| Crystal | Space group | Case | Functional | Remark | Result |
|---|---|---|---|---|---|
| hexagonal La2O3 | P-3m1, #164 | Y replacing La (Y_La), charge +1, spin 1/2, about C1 symmetry, nucleus: O with 5 La at 2.77 to 2.85 Å, 1 Y at 2.92 Å and 6 O at 2.96 to 3.14 Å, with the most spin | DD-PBE0 on HSE06 geometries | - | isotropic ¹⁷O hyperfine constant A_iso -35.4 MHz; uniaxial hyperfine constant b of the oxygen-17 nucleus (A∥ = a + 2b) -120 MHz; ¹⁷O CQ -15.4 MHz; net spin within the atom's Voronoi cell 0.842 electrons |
| alpha-Al2O3 | R-3c | Cr on Al's site, charge +1, spin 1, about C1 symmetry, nucleus: O with 1 Cr at 1.84 Å and 3 Al at 1.89 to 2.04 Å, 1.84 Å from the atom with the most spin | PBEsol on HSE06 geometries | - | isotropic ¹⁷O hyperfine constant A_iso 3.00 MHz; uniaxial hyperfine constant b of the oxygen-17 nucleus (A∥ = a + 2b) -3.49 MHz; ¹⁷O CQ -2.36 MHz; net spin within the atom's Voronoi cell 0.018 electrons |
| HfZrO4 | Pc | F on O's site next to F on O's site, polar orthorhombic phase, Hf and Zr in alternate (001) planes, charge -1, spin 1/2, on the O site with 1 Hf and 2 Zr at a mean 2.11 Å and the O site with 1 Hf and 2 Zr at a mean 2.11 Å, about C1 symmetry, nucleus: O with 2 Hf at 2.12 to 2.23 Å and 2 Zr at 2.12 to 2.26 Å, 3.85 Å from the atom with the most spin | DD-PBE0 on HSE06 geometries | this charge is never the stable one | isotropic ¹⁷O hyperfine constant A_iso -9.70 MHz; uniaxial hyperfine constant b of the oxygen-17 nucleus (A∥ = a + 2b) -3.93 MHz; ¹⁷O CQ -1.54 MHz; net spin within the atom's Voronoi cell 0.059 electrons |
| beta-Ga2O3 | C2/m | Cd on Ga's site, charge +1, spin 1, on the Ga site with 6 O at a mean 2.00 Å, about Cs symmetry, nucleus: O with 3 Ga at 1.88 to 2.04 Å and 1 Cd at 2.20 Å, 2.78 Å from the atom with the most spin, mean of 2 alike | r²SCAN on HSE06 geometries | in a test radical the isotropic part was over 25% off the all-electron value | isotropic ¹⁷O hyperfine constant A_iso -12.7 MHz; uniaxial hyperfine constant b of the oxygen-17 nucleus (A∥ = a + 2b) -11.2 MHz |
| monoclinic HfO2 | - | Y replacing Hf adjacent to Al replacing Hf (Y_Hf–Al_Hf), charge -1, spin 1/2, about C1 symmetry, nucleus: O with 3 Hf at 2.04 to 2.13 Å, 4.9 Å from the atom with the most spin | DFT-HSE06 | this charge is never the stable one | isotropic ¹⁷O hyperfine constant A_iso -3.03 MHz; uniaxial hyperfine constant b of the oxygen-17 nucleus (A∥ = a + 2b) -2.45 MHz; net spin within the atom's Voronoi cell 0.013 electrons; atomic p spin population ρp (PAW sphere) 0.011 electrons |
| hafnon (HfSiO4) | - | N replacing O adjacent to Al replacing Si (N_O–Al_Si), charge +1, spin 1/2, about C1 symmetry, nucleus: O with 1 Si at 1.60 Å and 2 Hf at 2.13 to 2.33 Å, 2.49 Å from the atom with the most spin | r²SCAN on HSE06 geometries | this charge is never the stable one; in a test radical the isotropic part was over 25% off the all-electron value | isotropic ¹⁷O hyperfine constant A_iso -12.0 MHz; uniaxial hyperfine constant b of the oxygen-17 nucleus (A∥ = a + 2b) -9.84 MHz |
| monoclinic ZrO2 | P21/c | Pt on Zr's site, charge -1, spin 1/2, about C1 symmetry, nucleus: O with 1 Pt at 2.15 Å and 3 Zr at 2.16 to 2.39 Å, 2.15 Å from the atom with the most spin | DD-PBE0 on HSE06 geometries | this charge is never the stable one | isotropic ¹⁷O hyperfine constant A_iso -10.3 MHz; uniaxial hyperfine constant b of the oxygen-17 nucleus (A∥ = a + 2b) -2.16 MHz; ¹⁷O CQ -4.11 MHz; net spin within the atom's Voronoi cell 0.010 electrons |
| InGaZnO4 | P2/m | vacancy of O next to a vacancy of O, Ga and Zn ordered in rows, charge +1, spin 1/2, on the O site with 3 In and 1 Zn at a mean 2.12 Å and the O site with 3 In and 1 Zn at a mean 2.12 Å, about C2h symmetry, nucleus: O with 2 Ga at 1.90 to 1.91 Å and 1 Zn at 1.95 Å, 3.21 Å from the atom with the most spin, mean of 2 alike | r²SCAN on HSE06 geometries | this charge is never the stable one; in a test radical the isotropic part was over 25% off the all-electron value | isotropic ¹⁷O hyperfine constant A_iso -25.6 MHz; uniaxial hyperfine constant b of the oxygen-17 nucleus (A∥ = a + 2b) -3.23 MHz |
| zircon (ZrSiO4) | - | H in an interstitial position adjacent to F replacing O (H_i–F_O), charge +1, spin 1/2, about C1 symmetry, nucleus: O with 1 Si at 1.62 Å and 2 Zr at 2.13 to 2.27 Å, 2.27 Å from the atom with the most spin | DD-PBE0 on HSE06 geometries | this charge is never the stable one | isotropic ¹⁷O hyperfine constant A_iso 1.52 MHz; uniaxial hyperfine constant b of the oxygen-17 nucleus (A∥ = a + 2b) -1.31 MHz; ¹⁷O CQ -2.99 MHz; net spin within the atom's Voronoi cell 0.016 electrons |
| MgO | - | Hf replacing Mg (Hf_Mg), charge +1, spin 1/2, about D4h symmetry, nucleus: O with 5 Mg at 2.07 to 2.14 Å and 1 Hf at 2.17 Å, 2.17 Å from the atom with the most spin, mean of 4 alike | DD-PBE0 on HSE06 geometries | - | isotropic ¹⁷O hyperfine constant A_iso -0.80 MHz; uniaxial hyperfine constant b of the oxygen-17 nucleus (A∥ = a + 2b) -7.27 MHz; ¹⁷O CQ 0.94 MHz; net spin within the atom's Voronoi cell 0.064 electrons |
| α-quartz SiO2 | P3221, #154 | Ir in an interstitial position (Ir_i), charge 0, spin 1/2, about C1 symmetry, nucleus: O with 2 Si at 1.63 to 2.03 Å and 1 Ir at 1.97 Å, 1.97 Å from the atom with the most spin | PBEsol on HSE06 geometries | - | isotropic ¹⁷O hyperfine constant A_iso -7.64 MHz; uniaxial hyperfine constant b of the oxygen-17 nucleus (A∥ = a + 2b) -9.15 MHz; net spin within the atom's Voronoi cell 0.059 electrons |
| rutile (TiO2) | - | Rh replacing Ti (Rh_Ti), charge 0, spin 1/2, about C2h symmetry, nucleus: O with 2 Ti at 1.93 to 1.98 Å and 1 Rh at 1.98 Å, 1.98 Å from the atom with the most spin, mean of 2 alike | PBEsol on HSE06 geometries | - | isotropic ¹⁷O hyperfine constant A_iso -2.12 MHz; uniaxial hyperfine constant b of the oxygen-17 nucleus (A∥ = a + 2b) -9.42 MHz; ¹⁷O CQ -4.52 MHz; net spin within the atom's Voronoi cell 0.057 electrons |